DFT results

compound & space group & system & functional & remark & E$_{vac}$ − E$_{VBM}$ [eV] \\
\hline
Ga$_{2}$SeTe & R3m, #160 & 2D form, 3-layer-thick film & PBEsol+D3 & doubtful & 4.3 \\
Ge$_{2}$STe (010) & Cm, #8 & 10.1 Å thick layer & PBE & - & 4.9 \\
InNbO4 & P2/c & (001) surface, 5.2 Å film & PBE & - & 6.9 \\
ScCu2InO4 & C2/m & (010) surface, 8.1 Å film & PBEsol & - & 4.3 \\